Computed values

Formula; Case; Functional; Remark; E_B(Zn 2p3/2) (adsorbate-free surface E_vac = 0, calibrated to one experimental line) [eV]
bare amorphous InGaZnO4; "surface Zn atom (bonded to 3 O, and to O of the adsorbate; 1.6 Å below the adsorbate-free surface's top heavy atom) beside intact adsorbed acetic acid, coverage 0.86 per nm²"; HSE06 ΔSCF on r2SCAN+rVV10 geometries; "its lab check passed, but had no case like this; one small patch, and a learned potential made the glass; its calibration, in a metal, may not carry over; at best metastable, as a reacted form is lower"; 1027.56